Relaxed structures from a DFT study of the reaction GaEt3 → GaEt2* + Et* (dissociative adsorption) on bare Si(100), with buckled dimers (p(2×2))

They can include metastable forms, forms that only their symmetry keeps from distorting, and reference structures, such as a clean host or a free molecule. Many lattices were held, and may come from another functional. Learned potentials proposed many of the starting structures, and made any amorphous part.

A slab (6 C, 1 Ga, 31 H and 56 Si atoms), relaxed in r2SCAN+rVV10 with the first 32 atoms held:
94
Lattice="10.8715 0 0 0 10.8715 0 0 0 27.5" pbc="T T F"
H 0.814 0.797 6.007
H 6.227 0.815 6
H 1.92 1.904 6.007
H 7.338 1.927 6
H 3.515 3.532 6.007
H 8.969 3.509 6
H 4.622 4.638 6.007
H 10.08 4.62 6
H 6.25 6.233 6.007
H 0.791 6.251 6
H 7.356 7.339 6.007
H 1.903 7.362 6
H 3.533 8.945 6
H 8.951 8.968 6.007
H 4.644 10.056 6
H 10.057 10.074 6.007
Si 0 0 6.928
Si 5.436 0 6.928
Si 2.718 2.718 6.928
Si 8.154 2.718 6.928
Si 0 5.436 6.928
Si 5.436 5.436 6.928
Si 2.718 8.154 6.928
Si 8.154 8.154 6.928
Si 4.077 1.359 8.287
Si 9.513 1.359 8.287
Si 1.359 4.077 8.287
Si 6.795 4.077 8.287
Si 4.077 6.795 8.287
Si 9.513 6.795 8.287
Si 1.359 9.513 8.287
Si 6.795 9.513 8.287
Si 8.144 0.012 9.645
Si 5.478 2.677 9.642
Si 10.827 2.762 9.642
Si 2.708 5.444 9.644
Si 8.171 5.418 9.639
Si 0.041 8.112 9.642
Si 5.391 8.198 9.636
Si 2.725 10.864 9.645
Si 1.334 1.382 10.907
Si 4.097 4.058 10.908
Si 6.776 6.811 10.88
Si 9.53 9.492 10.906
Si 6.82 1.348 11.095
Si 9.496 4.091 11.102
Si 1.373 6.77 11.091
Si 4.056 9.532 11.09
Si 2.719 2.715 12.235
Si 5.466 5.417 12.206
Si 8.17 8.123 12.201
Si 0 10.87 12.236
Si 5.434 0.005 12.487
Si 8.147 2.725 12.517
Si 10.87 5.44 12.508
Si 2.713 8.154 12.49
Si 4.202 6.75 13.703
Si 9.45 6.907 13.735
Si 6.838 9.389 13.698
Si 9.664 1.368 13.769
Si 4.081 1.498 13.765
Si 1.352 3.924 13.767
Si 6.678 4.142 13.75
Si 1.215 9.504 13.765
Si 2.025 0.687 14.502
Si 3.424 4.701 14.484
Si 8.886 10.166 14.477
Si 7.697 5.901 14.958
Si 5.982 7.612 14.989
Si 0.454 2.265 15.22
Si 5.021 3.167 15.17
Si 10.411 8.564 15.159
H 2.585 7.786 16.251
H 6.109 0.139 16.373
H 8.459 4.311 16.66
C 8.235 5.384 16.713
H 9.186 5.884 16.935
C 2.572 7.958 17.335
Ga 5.441 8.175 17.258
C 5.986 0.106 17.462
H 2.493 9.041 17.483
H 6.237 5.252 17.597
H 4.923 0.279 17.667
H 1.642 7.518 17.711
C 7.23 5.646 17.832
H 7.551 9.522 17.832
H 6.53 0.966 17.867
H 3.84 6.279 17.852
H 7.147 6.728 18.028
C 3.81 7.363 18.013
C 6.485 9.653 18.051
H 7.549 5.198 18.779
H 3.778 7.526 19.096
H 6.375 9.647 19.14

A slab (6 C, 1 Ga, 31 H and 56 Si atoms), relaxed in r2SCAN+rVV10 with the first 32 atoms held:
94
Lattice="10.8715 0 0 0 10.8715 0 0 0 27.5" pbc="T T F"
H 0.814 0.797 6.007
H 6.227 0.815 6
H 1.92 1.904 6.007
H 7.338 1.927 6
H 3.515 3.532 6.007
H 8.969 3.509 6
H 4.622 4.638 6.007
H 10.08 4.62 6
H 6.25 6.233 6.007
H 0.791 6.251 6
H 7.356 7.339 6.007
H 1.903 7.362 6
H 3.533 8.945 6
H 8.951 8.968 6.007
H 4.644 10.056 6
H 10.057 10.074 6.007
Si 0 0 6.928
Si 5.436 0 6.928
Si 2.718 2.718 6.928
Si 8.154 2.718 6.928
Si 0 5.436 6.928
Si 5.436 5.436 6.928
Si 2.718 8.154 6.928
Si 8.154 8.154 6.928
Si 4.077 1.359 8.287
Si 9.513 1.359 8.287
Si 1.359 4.077 8.287
Si 6.795 4.077 8.287
Si 4.077 6.795 8.287
Si 9.513 6.795 8.287
Si 1.359 9.513 8.287
Si 6.795 9.513 8.287
Si 8.145 0.009 9.644
Si 5.481 2.674 9.638
Si 10.828 2.76 9.644
Si 2.71 5.444 9.644
Si 8.17 5.418 9.641
Si 0.044 8.109 9.636
Si 5.392 8.199 9.64
Si 2.722 10.867 9.648
Si 1.331 1.383 10.917
Si 4.099 4.05 10.902
Si 6.782 6.813 10.886
Si 9.54 9.492 10.899
Si 6.817 1.344 11.091
Si 9.492 4.088 11.102
Si 1.375 6.773 11.087
Si 4.057 9.538 11.093
Si 2.721 2.72 12.241
Si 5.448 5.433 12.206
Si 8.165 8.142 12.205
Si 10.864 10.868 12.246
Si 5.433 0.016 12.494
Si 8.154 2.706 12.515
Si 0.002 5.432 12.499
Si 2.703 8.163 12.484
Si 6.64 4.079 13.74
Si 4.19 6.774 13.701
Si 9.526 6.953 13.736
Si 6.824 9.389 13.702
Si 9.649 1.343 13.789
Si 4.08 1.511 13.776
Si 1.345 3.927 13.77
Si 1.211 9.505 13.768
Si 2.023 0.69 14.508
Si 3.404 4.731 14.488
Si 7.538 6.069 14.58
Si 8.854 10.155 14.561
Si 5.892 7.692 15.052
Si 0.445 2.265 15.219
Si 4.992 3.183 15.213
Si 10.453 8.564 15.232
H 5.782 0.035 16.11
H 7.715 5.58 16.412
H 2.932 7.699 16.373
H 7.913 9.64 16.792
H 6.891 1.079 17.002
C 6.275 0.173 17.083
H 8.847 6.665 17.286
H 3.381 6.364 17.434
C 3.053 7.412 17.426
C 8.05 5.934 17.451
Ga 5.944 8.136 17.522
C 7.067 9.809 17.49
H 5.478 0.391 17.8
H 8.492 5.007 17.837
H 2.053 7.441 17.876
H 3.733 9.371 18.039
C 4.05 8.326 18.134
C 6.877 6.478 18.218
H 6.142 5.689 18.411
H 7.544 9.96 18.467
H 7.249 6.815 19.196
H 4.058 8.107 19.21

A slab (6 C, 1 Ga, 31 H and 56 Si atoms), relaxed in r2SCAN+rVV10 with the first 32 atoms held:
94
Lattice="10.8715 0 0 0 10.8715 0 0 0 27.5" pbc="T T F"
H 0.814 0.797 6.007
H 6.227 0.815 6
H 1.92 1.904 6.007
H 7.338 1.927 6
H 3.515 3.532 6.007
H 8.969 3.509 6
H 4.622 4.638 6.007
H 10.08 4.62 6
H 6.25 6.233 6.007
H 0.791 6.251 6
H 7.356 7.339 6.007
H 1.903 7.362 6
H 3.533 8.945 6
H 8.951 8.968 6.007
H 4.644 10.056 6
H 10.057 10.074 6.007
Si 0 0 6.928
Si 5.436 0 6.928
Si 2.718 2.718 6.928
Si 8.154 2.718 6.928
Si 0 5.436 6.928
Si 5.436 5.436 6.928
Si 2.718 8.154 6.928
Si 8.154 8.154 6.928
Si 4.077 1.359 8.287
Si 9.513 1.359 8.287
Si 1.359 4.077 8.287
Si 6.795 4.077 8.287
Si 4.077 6.795 8.287
Si 9.513 6.795 8.287
Si 1.359 9.513 8.287
Si 6.795 9.513 8.287
Si 8.149 0.005 9.646
Si 5.478 2.674 9.639
Si 10.833 2.759 9.638
Si 8.161 5.423 9.64
Si 2.702 5.455 9.642
Si 0.042 8.113 9.642
Si 5.39 8.193 9.639
Si 2.726 10.87 9.65
Si 1.333 1.388 10.919
Si 4.083 4.053 10.89
Si 6.772 6.811 10.902
Si 9.548 9.5 10.915
Si 6.813 1.334 11.088
Si 9.496 4.094 11.079
Si 1.379 6.786 11.098
Si 4.055 9.525 11.088
Si 2.728 2.73 12.233
Si 5.424 5.422 12.213
Si 8.151 8.151 12.221
Si 0.026 10.856 12.249
Si 8.184 2.692 12.479
Si 10.862 5.438 12.484
Si 2.698 8.182 12.511
Si 5.437 10.86 12.487
Si 3.977 1.409 13.696
Si 6.713 4.09 13.706
Si 4.214 6.808 13.726
Si 9.525 6.946 13.749
Si 6.804 9.366 13.745
Si 9.679 1.354 13.76
Si 1.305 3.921 13.76
Si 1.257 9.592 13.788
Si 3.293 4.817 14.483
Si 7.471 6.152 14.486
Si 8.868 10.176 14.478
Si 2.198 0.541 14.978
Si 4.933 3.176 14.953
Si 0.46 2.247 15.207
Si 5.878 7.704 15.184
Si 10.443 8.608 15.164
H 8.159 2.148 16.388
H 6.46 0.251 16.64
H 3.715 10.312 16.618
C 2.88 0.148 16.714
H 3.315 1.103 17.066
Ga 5.231 2.394 17.224
C 8.013 1.605 17.329
H 8.797 0.838 17.373
C 6.611 0.999 17.429
H 3.282 4.873 17.546
H 1.429 9.582 17.454
H 2.254 3.437 17.623
C 1.864 10.541 17.747
H 1.04 0.384 17.845
H 8.215 2.313 18.139
C 2.968 4.044 18.193
H 6.473 0.484 18.386
C 4.166 3.226 18.662
H 2.322 10.417 18.733
H 2.416 4.486 19.03
H 4.861 3.848 19.241
H 3.854 2.419 19.336

A slab (6 C, 1 Ga, 31 H and 56 Si atoms), relaxed in r2SCAN+rVV10 with the first 32 atoms held:
94
Lattice="10.8715 0 0 0 10.8715 0 0 0 27.5" pbc="T T F"
H 0.814 0.797 6.007
H 6.227 0.815 6
H 1.92 1.904 6.007
H 7.338 1.927 6
H 3.515 3.532 6.007
H 8.969 3.509 6
H 4.622 4.638 6.007
H 10.08 4.62 6
H 6.25 6.233 6.007
H 0.791 6.251 6
H 7.356 7.339 6.007
H 1.903 7.362 6
H 3.533 8.945 6
H 8.951 8.968 6.007
H 4.644 10.056 6
H 10.057 10.074 6.007
Si 0 0 6.928
Si 5.436 0 6.928
Si 2.718 2.718 6.928
Si 8.154 2.718 6.928
Si 0 5.436 6.928
Si 5.436 5.436 6.928
Si 2.718 8.154 6.928
Si 8.154 8.154 6.928
Si 4.077 1.359 8.287
Si 9.513 1.359 8.287
Si 1.359 4.077 8.287
Si 6.795 4.077 8.287
Si 4.077 6.795 8.287
Si 9.513 6.795 8.287
Si 1.359 9.513 8.287
Si 6.795 9.513 8.287
Si 8.152 0.001 9.647
Si 5.484 2.671 9.641
Si 10.829 2.763 9.638
Si 8.161 5.426 9.644
Si 2.701 5.451 9.639
Si 0.045 8.109 9.644
Si 5.39 8.199 9.636
Si 2.727 10.865 9.645
Si 1.333 1.382 10.906
Si 4.093 4.059 10.884
Si 6.77 6.821 10.898
Si 9.539 9.482 10.917
Si 6.823 1.332 11.093
Si 9.496 4.096 11.088
Si 1.377 6.776 11.101
Si 4.056 9.531 11.089
Si 0.005 0.001 12.243
Si 2.723 2.727 12.215
Si 5.419 5.439 12.205
Si 8.151 8.142 12.239
Si 8.172 2.708 12.491
Si 10.862 5.437 12.504
Si 2.718 8.16 12.502
Si 5.45 10.852 12.491
Si 4.069 1.477 13.709
Si 6.664 4.095 13.686
Si 9.669 1.362 13.776
Si 1.347 3.928 13.75
Si 4.237 6.82 13.753
Si 9.504 6.934 13.775
Si 6.798 9.353 13.767
Si 1.214 9.504 13.775
Si 2.027 0.688 14.505
Si 3.373 4.796 14.478
Si 8.849 10.177 14.507
Si 7.465 6.105 14.563
Si 4.971 3.19 15.072
Si 0.457 2.277 15.229
Si 5.871 7.72 15.245
Si 10.421 8.596 15.217
H 8.215 2.769 15.948
H 6.034 0.238 16.103
H 7.617 5.204 16.511
H 3.567 0.662 16.782
C 7.919 3.084 16.96
H 9.295 4.809 16.95
C 5.721 0.536 17.115
C 8.251 4.55 17.167
H 4.12 9.895 17.163
Ga 6.012 2.516 17.298
C 4.29 0.086 17.384
H 3.843 4.938 17.475
H 8.546 2.482 17.635
H 6.411 0.021 17.798
H 5.413 5.57 17.962
H 8.015 4.901 18.177
C 4.57 4.956 18.299
H 4.007 0.255 18.428
C 5.001 3.543 18.682
H 4.13 2.957 18.997
H 4.091 5.491 19.128
H 5.67 3.587 19.554

A slab (6 C, 1 Ga, 31 H and 56 Si atoms), relaxed in r2SCAN+rVV10 with the first 32 atoms held:
94
Lattice="10.8715 0 0 0 10.8715 0 0 0 27.5" pbc="T T F"
H 0.814 0.797 6.007
H 6.227 0.815 6
H 1.92 1.904 6.007
H 7.338 1.927 6
H 3.515 3.532 6.007
H 8.969 3.509 6
H 4.622 4.638 6.007
H 10.08 4.62 6
H 6.25 6.233 6.007
H 0.791 6.251 6
H 7.356 7.339 6.007
H 1.903 7.362 6
H 3.533 8.945 6
H 8.951 8.968 6.007
H 4.644 10.056 6
H 10.057 10.074 6.007
Si 0 0 6.928
Si 5.436 0 6.928
Si 2.718 2.718 6.928
Si 8.154 2.718 6.928
Si 0 5.436 6.928
Si 5.436 5.436 6.928
Si 2.718 8.154 6.928
Si 8.154 8.154 6.928
Si 4.077 1.359 8.287
Si 9.513 1.359 8.287
Si 1.359 4.077 8.287
Si 6.795 4.077 8.287
Si 4.077 6.795 8.287
Si 9.513 6.795 8.287
Si 1.359 9.513 8.287
Si 6.795 9.513 8.287
Si 8.143 0.001 9.648
Si 5.476 2.667 9.63
Si 10.841 2.759 9.647
Si 8.189 5.418 9.64
Si 2.697 5.455 9.636
Si 0.029 8.111 9.644
Si 5.395 8.194 9.639
Si 2.721 0.005 9.652
Si 1.348 1.4 10.942
Si 4.074 4.036 10.869
Si 6.79 6.803 10.881
Si 9.516 9.477 10.928
Si 6.814 1.34 11.086
Si 9.527 4.104 11.105
Si 1.361 6.782 11.092
Si 4.052 9.533 11.082
Si 5.434 5.41 12.131
Si 10.867 10.867 12.232
Si 2.688 2.792 12.272
Si 8.11 8.141 12.266
Si 5.418 0.011 12.486
Si 8.177 2.711 12.471
Si 0.032 5.434 12.547
Si 2.708 8.159 12.477
Si 4.168 6.673 13.591
Si 4.038 1.5 13.724
Si 6.685 4.104 13.668
Si 9.667 1.37 13.751
Si 9.533 6.949 13.785
Si 6.757 9.401 13.782
Si 1.214 9.521 13.758
Si 1.472 4.04 13.866
Si 1.988 0.72 14.499
Si 7.483 6.132 14.464
Si 8.832 10.198 14.484
Si 4.889 3.31 14.991
Si 5.79 7.632 15.037
Si 3.271 5.076 15.074
Si 0.452 2.31 15.175
Si 10.404 8.641 15.196
H 6.129 0.696 16.03
H 7.411 1.907 16.14
H 2.219 8.374 16.177
C 6.488 1.552 16.614
H 4.186 9.905 16.571
C 5.438 2.658 16.684
Ga 4.069 6.735 16.844
C 2.834 8.274 17.077
H 4.531 2.299 17.188
H 5.807 3.5 17.278
H 6.945 5.37 17.316
C 3.535 9.59 17.396
H 6.748 1.181 17.61
H 2.818 10.402 17.578
H 2.141 7.994 17.881
H 7.061 6.97 18.031
C 6.649 5.969 18.19
H 4.168 9.515 18.287
C 5.139 6.009 18.37
H 4.741 5.016 18.605
H 7.16 5.534 19.058
H 4.88 6.659 19.216

A slab (6 C, 1 Ga, 31 H and 56 Si atoms), relaxed in r2SCAN+rVV10 with the first 32 atoms held:
94
Lattice="10.8715 0 0 0 10.8715 0 0 0 27.5" pbc="T T F"
H 0.814 0.797 6.007
H 6.227 0.815 6
H 1.92 1.904 6.007
H 7.338 1.927 6
H 3.515 3.532 6.007
H 8.969 3.509 6
H 4.622 4.638 6.007
H 10.08 4.62 6
H 6.25 6.233 6.007
H 0.791 6.251 6
H 7.356 7.339 6.007
H 1.903 7.362 6
H 3.533 8.945 6
H 8.951 8.968 6.007
H 4.644 10.056 6
H 10.057 10.074 6.007
Si 0 0 6.928
Si 5.436 0 6.928
Si 2.718 2.718 6.928
Si 8.154 2.718 6.928
Si 0 5.436 6.928
Si 5.436 5.436 6.928
Si 2.718 8.154 6.928
Si 8.154 8.154 6.928
Si 4.077 1.359 8.287
Si 9.513 1.359 8.287
Si 1.359 4.077 8.287
Si 6.795 4.077 8.287
Si 4.077 6.795 8.287
Si 9.513 6.795 8.287
Si 1.359 9.513 8.287
Si 6.795 9.513 8.287
Si 8.143 0.001 9.649
Si 5.475 2.668 9.63
Si 10.841 2.758 9.647
Si 8.19 5.418 9.641
Si 2.696 5.456 9.637
Si 0.028 8.111 9.645
Si 5.395 8.193 9.638
Si 2.723 0.004 9.651
Si 1.349 1.4 10.94
Si 4.072 4.037 10.87
Si 6.791 6.804 10.88
Si 9.515 9.477 10.93
Si 6.814 1.341 11.086
Si 9.529 4.103 11.105
Si 1.359 6.782 11.093
Si 4.053 9.532 11.082
Si 5.433 5.412 12.129
Si 10.869 10.868 12.23
Si 2.686 2.792 12.273
Si 8.108 8.14 12.27
Si 5.419 0.011 12.486
Si 8.178 2.711 12.471
Si 2.708 8.157 12.476
Si 0.031 5.433 12.55
Si 4.166 6.672 13.59
Si 9.666 1.367 13.749
Si 4.038 1.499 13.722
Si 6.685 4.107 13.666
Si 9.528 6.945 13.791
Si 6.757 9.403 13.785
Si 1.214 9.518 13.757
Si 1.474 4.042 13.87
Si 1.988 0.717 14.496
Si 7.476 6.135 14.473
Si 8.836 10.193 14.486
Si 4.891 3.307 14.987
Si 5.776 7.639 15.04
Si 3.277 5.075 15.078
Si 0.452 2.308 15.168
Si 10.409 8.636 15.196
H 6.072 0.657 16.048
H 7.383 1.842 16.06
H 2.342 8.526 16.361
C 6.477 1.521 16.587
C 5.456 2.653 16.674
Ga 4.112 6.712 16.867
H 4.553 2.321 17.203
H 7.005 5.317 17.233
H 5.859 3.489 17.252
C 2.757 8.101 17.282
H 6.78 1.176 17.581
H 1.125 6.699 17.629
H 3.276 8.914 17.804
H 7.15 6.912 17.954
C 6.738 5.912 18.119
C 1.651 7.506 18.151
C 5.234 5.959 18.344
H 0.897 8.252 18.426
H 4.839 4.968 18.59
H 7.273 5.47 18.967
H 2.05 7.086 19.081
H 5.006 6.609 19.199

A slab (6 C, 1 Ga, 31 H and 56 Si atoms), relaxed in r2SCAN+rVV10 with the first 32 atoms held:
94
Lattice="10.8715 0 0 0 10.8715 0 0 0 27.5" pbc="T T F"
H 0.814 0.797 6.007
H 6.227 0.815 6
H 1.92 1.904 6.007
H 7.338 1.927 6
H 3.515 3.532 6.007
H 8.969 3.509 6
H 4.622 4.638 6.007
H 10.08 4.62 6
H 6.25 6.233 6.007
H 0.791 6.251 6
H 7.356 7.339 6.007
H 1.903 7.362 6
H 3.533 8.945 6
H 8.951 8.968 6.007
H 4.644 10.056 6
H 10.057 10.074 6.007
Si 0 0 6.928
Si 5.436 0 6.928
Si 2.718 2.718 6.928
Si 8.154 2.718 6.928
Si 0 5.436 6.928
Si 5.436 5.436 6.928
Si 2.718 8.154 6.928
Si 8.154 8.154 6.928
Si 4.077 1.359 8.287
Si 9.513 1.359 8.287
Si 1.359 4.077 8.287
Si 6.795 4.077 8.287
Si 4.077 6.795 8.287
Si 9.513 6.795 8.287
Si 1.359 9.513 8.287
Si 6.795 9.513 8.287
Si 8.153 0.011 9.648
Si 5.487 2.677 9.63
Si 10.831 2.759 9.638
Si 2.699 5.457 9.638
Si 0.043 8.125 9.645
Si 5.395 8.184 9.647
Si 2.736 10.836 9.64
Si 8.148 5.432 9.652
Si 1.35 1.364 10.879
Si 4.119 4.08 10.871
Si 6.754 6.806 10.942
Si 9.55 9.511 10.928
Si 6.815 1.34 11.086
Si 9.491 4.1 11.082
Si 1.374 6.794 11.093
Si 4.051 9.498 11.105
Si 2.74 2.722 12.13
Si 8.158 8.161 12.229
Si 0.014 0.046 12.268
Si 5.362 5.467 12.274
Si 8.141 2.735 12.488
Si 10.866 5.446 12.475
Si 2.721 8.123 12.549
Si 5.443 10.85 12.47
Si 1.478 3.989 13.591
Si 4.045 1.47 13.663
Si 6.654 4.116 13.727
Si 6.788 9.364 13.749
Si 9.624 1.397 13.783
Si 9.508 6.944 13.755
Si 1.207 9.494 13.788
Si 4.111 6.68 13.87
Si 2.021 0.672 14.47
Si 7.441 6.167 14.496
Si 8.833 10.191 14.491
Si 0.52 2.37 15.037
Si 4.838 3.266 14.986
Si 3.071 4.883 15.081
Si 5.85 7.702 15.162
Si 10.392 8.615 15.199
H 6.254 0.745 16.039
H 7.464 2.032 16.083
H 10.479 5.79 16.29
C 6.579 1.634 16.593
C 5.466 2.676 16.673
Ga 1.423 4.047 16.865
H 4.61 2.278 17.226
H 5.801 3.564 17.224
C 10.82 5.326 17.222
H 2.789 1.151 17.304
H 6.893 1.304 17.588
H 9.979 4.737 17.612
H 1.202 7.001 17.83
H 1.185 1.047 18.01
C 2.189 1.447 18.177
C 0.386 6.389 18.228
C 2.166 2.957 18.369
H 10.441 7.073 18.484
H 3.162 3.341 18.612
H 2.613 0.925 19.043
H 1.517 3.211 19.218
H 0.74 5.939 19.162

A slab (6 C, 1 Ga, 31 H and 56 Si atoms), relaxed in r2SCAN+rVV10 with the first 32 atoms held:
94
Lattice="10.8715 0 0 0 10.8715 0 0 0 27.5" pbc="T T F"
H 0.814 0.798 6.007
H 6.227 0.815 6
H 1.92 1.904 6.007
H 7.338 1.927 6
H 3.515 3.532 6.007
H 8.969 3.509 6
H 4.622 4.638 6.007
H 10.08 4.62 6
H 6.25 6.233 6.007
H 0.791 6.251 6
H 7.356 7.339 6.007
H 1.903 7.362 6
H 3.533 8.945 6
H 8.951 8.968 6.007
H 4.644 10.056 6
H 10.057 10.074 6.007
Si 0 0 6.928
Si 5.436 0 6.928
Si 2.718 2.718 6.928
Si 8.154 2.718 6.928
Si 0 5.436 6.928
Si 5.436 5.436 6.928
Si 2.718 8.154 6.928
Si 8.154 8.154 6.928
Si 4.077 1.359 8.287
Si 9.513 1.359 8.287
Si 1.359 4.077 8.287
Si 6.795 4.077 8.287
Si 4.077 6.795 8.287
Si 9.513 6.795 8.287
Si 1.359 9.513 8.287
Si 6.795 9.513 8.287
Si 8.154 0.01 9.648
Si 5.488 2.676 9.63
Si 10.832 2.759 9.639
Si 2.7 5.456 9.638
Si 0.043 8.124 9.644
Si 5.395 8.186 9.646
Si 2.736 10.837 9.64
Si 8.149 5.433 9.651
Si 1.352 1.365 10.88
Si 4.12 4.079 10.871
Si 6.754 6.808 10.94
Si 9.548 9.509 10.928
Si 6.816 1.34 11.086
Si 9.492 4.102 11.081
Si 1.373 6.792 11.093
Si 4.05 9.499 11.104
Si 2.742 2.721 12.134
Si 8.156 8.162 12.232
Si 0.012 0.046 12.265
Si 5.362 5.469 12.271
Si 8.143 2.737 12.486
Si 10.866 5.446 12.476
Si 2.72 8.123 12.546
Si 5.444 10.849 12.47
Si 1.478 3.987 13.593
Si 4.05 1.468 13.668
Si 6.654 4.118 13.722
Si 9.624 1.397 13.781
Si 9.503 6.943 13.757
Si 6.781 9.36 13.753
Si 1.205 9.493 13.784
Si 4.112 6.683 13.867
Si 2.026 0.667 14.466
Si 7.435 6.168 14.496
Si 8.825 10.195 14.486
Si 0.525 2.358 15.037
Si 4.843 3.268 14.987
Si 3.077 4.883 15.075
Si 5.842 7.703 15.174
Si 10.386 8.623 15.195
H 7.457 2.029 16.048
H 6.245 0.747 16.125
H 10.694 5.924 16.093
H 9.115 3.997 16.479
C 6.593 1.664 16.615
C 5.485 2.713 16.681
Ga 1.409 4.072 16.842
C 10.752 5.331 17.011
H 5.839 3.618 17.193
H 4.637 2.342 17.265
C 9.413 4.662 17.299
H 2.773 1.202 17.397
H 8.608 5.398 17.437
H 6.948 1.39 17.614
H 0.145 6.04 17.806
H 1.154 1.107 18.068
C 2.152 1.518 18.247
H 9.444 4.049 18.206
C 2.116 3.032 18.395
H 3.109 3.429 18.633
H 2.559 1.025 19.137
H 1.459 3.309 19.23
